Computed values

HISS run on CuAl2-type AgIn₂, -4.5% (110) biaxial strain, out-of-plane dimension fixed finished: lowest ω_opt(Γ) (< 0 if imaginary) = 58.23 cm-1
HSE06 run on MgTi₂O₄ (Fd3̄m), biaxial ε_∥ = +3%, (110) plane finished: mean density of states in a window of roughly ±0.4 eV centred on E_F = 0.324 states/eV per atom, E_strain = 11.72 meV/atom, mean in-plane stress σ_∥ (positive = tensile) = 6.242 GPa
PBEsol run on ZnSc₄As₄S (R3m) finished: heat of formation = -0.79 eV/atom
TPSS run on ScMnGe (P6̄2m) finished: calculated band gap = 0.00 eV
HSE06 run on MgHg2Zn2S5 (Imm2) finished: lowest ω_opt(Γ) (< 0 if imaginary) = 23.30 cm-1
HSE06 run on BaCO₃ (Imm2) finished: calculated band gap = 5.97 eV
r2SCAN run on MgZn₃Se₃Te (P3m1) finished: lowest ω_opt(Γ) (< 0 if imaginary) = 40.10 cm-1, average κ_L at room temperature = 10.20 W m-1 K-1, lattice thermal conductivity perpendicular to the c axis at room temperature = 11.50 W m-1 K-1, lattice contribution to the c-axis thermal conductivity at room temperature = 7.588 W m-1 K-1, orientation-averaged phonon thermal conductivity at room temperature for isotopically pure material = 10.72 W m-1 K-1
r2SCAN+rVV10 run on ZrV₂S₄Se₂ (P3̄m1), biaxial ε_∥ = -0.75%, (0001) plane finished: mean density of states in a window of roughly ±0.2 eV centred on E_F = 0.337 states/eV per atom, spin polarization P close to the Fermi level = 84.39 %, maximum spin magnetic moment on a single atom = 1.260 Bohr magnetons, E_strain = 0.943 meV/atom, mean in-plane stress σ_∥ (positive = tensile) = -1.133 GPa
PET-MAD-S 1.6 (machine-learned potential) run on ZrTiB₄ (Immm) finished: atomic volume = 9.5 Å3/atom
PBEsol+DMFT run on BeLiVO₄ (I4̄) finished: calculated band gap = 4.22 eV
r2SCAN run on Ta₄WCr (P4/mmm) finished: lattice parameter a = 3.189 angstrom, lattice parameter c = 9.775 angstrom, crystallographic density D_x = 16.03 g cm⁻³, mean NN distance = 2.732 angstrom
r2SCAN+rVV10 run on NiC₂N₂SeS (Cm) finished: hole effective mass m_h* harmonically averaged over directions = 0.715 m_e, maximum zone-centre vibrational frequency of the computational cell = 2196 cm-1, maximum spin magnetic moment on a single atom = 1.465 Bohr magnetons, E_mix (ref. NiC₂N₂S₂ and NiC₂N₂Se₂, both C2/m) = 2.634 meV/atom
DD-RSH-CAM run on Hf₂PtS₅Se (P3m1), uniaxially strained by +1% along [11̄00] finished: calculated smallest direct gap = 2.102 eV
r2SCAN run on GeAl₂O₄ (Ama2) finished: static relative permittivity = 7.5
r2SCAN run on Ta2Cu2Si2AsP (P4mm) finished: crystallographic density D_x = 9.316 g cm⁻³, mean NN distance = 2.498 angstrom, lattice parameter a = 3.487 angstrom, lattice parameter c = 9.545 angstrom, mean first-shell distance ⟨R⟩ for the Ta site = 2.750 angstrom
HSE06 run on IrCuAl₃ (I4mm) (remark: without LO-TO splitting) finished: highest optical phonon frequency at Γ = 376 cm-1
rVV10 run on PtSeTe (C2/m), +1.5% shear strain between [010] and [001] finished: lowest ω_opt(Γ) (< 0 if imaginary) = 70.03 cm-1
r2SCAN run on K₂Ag₂SeTe (P6̄m2) finished: lattice parameter a = 4.678 angstrom, crystallographic density D_x = 4.690 g cm⁻³, mean NN distance = 2.970 angstrom
vdW-DF3-opt1 run on Cd2Ag3 (Immm) finished: mean density of states in a window of roughly ±0.2 eV centred on E_F = 0.275 states/eV per atom
HISS run on MnAu₂ (I4/mmm), lattice fixed to that of TiAu₂ (remark: without LO-TO splitting) finished: highest optical phonon frequency at Γ = 177 cm-1
PET-OMat-S+D3(BJ) (machine-learned potential) run on Ba2Mg2SeS3 (Pmm2), -1% uniaxial strain along [001] finished: atomic volume = 25.6 Å3/atom
DSH run on KSbSe₂ (C2/c), lattice fixed to that of KSbS₂ finished: calculated smallest direct gap = 1.872 eV
PBEsol run on Nb5Al (Cmmm) (remark: without LO-TO splitting) finished: highest optical phonon frequency at Γ = 319 cm-1
r2SCAN+D3(BJ) run on MgSiAs₂ (Pna2₁) finished: hole effective mass m_h* harmonically averaged over directions = 0.345 m_e